Task: estimate the r2SCAN+D3(BJ) result for thionyl chloride (P2₁/m) (remark: doubtful).
Answer: lattice parameter b 10.29 angstrom

Task: estimate the DFT-PBEsol result for CsSeO₄ (P-1) (remark: doubtful).
Answer: lattice parameter b 5.971 angstrom

Q: What does DFT-r2SCAN give for V2O5 (P-1) (at 6 GPa)?
A: The lattice parameter b is 6.032 angstrom, the c lattice constant is 7.041 angstrom, the crystallographic density Dx is 3.727 g/cm³, the ⟨dNN⟩ is 1.683 angstrom, the minimum distance from O to its nearest neighbors is 1.582 angstrom and the maximum first-shell bond length around oxygen is 2.017 angstrom.
As measured, V2O5 (Pmmn) at ambient pressure has a density of 3358 kg/m³, or 3.358 g/cm³.

Q: What does DFT-PBEsol give for Fe₆Co₄NiPt (C2/m) (remark: doubtful)?
A: The lattice parameter b is 6.262 angstrom.

Q: What does DFT-r2SCAN give for LiAuP₂ (C2/m)?
A: The lattice parameter b is 3.253 angstrom, the c lattice constant is 5.648 angstrom, the crystallographic density Dx is 5.787 g/cm³, the ⟨dNN⟩ is 2.357 angstrom and the interaxial angle β in the conventional cell is 115.7 °.

Task: estimate the DFT-PBEsol result for YCuTe₂O₈ (P-1) (remark: doubtful).
Answer: lattice parameter b 5.613 angstrom and c lattice constant 6.112 angstrom